We ran DFT-PBEsol on cubic MnIrCoGe (F-43m) and found that its Debye temperature from elastic constants is 351.5 K.

When orthorhombic Sc2SnP (Cmcm) is calculated with DFT-PBEsol, the Debye temperature from elastic constants is 383.9 K.

We ran DFT-PBEsol on trigonal SrInO6I (P312) and found that its Debye temperature from elastic constants is 370.6 K.

When tetragonal Mg2CdZn2S5 (I-4m2) is calculated with DFT (LDA), the Debye temperature from elastic constants is 299.7 K.

When monoclinic Nb4Au (C2/m) is calculated with DFT-PBEsol, the Debye temperature from elastic constants is 296.9 K.

When rhombohedral BaMgSe2 (R3m) is calculated with DFT-PBEsol, the Debye temperature from elastic constants is 246.5 K.

We ran DFT-PBEsol on triclinic Mn3HgTe4 (P1) and found that its Debye temperature from elastic constants is 142.5 K.

We ran PET-OMAD-S (machine-learned potential) on MgPb4Te4Se (C2/m) and found that its Debye temperature from elastic constants is 174.7 K.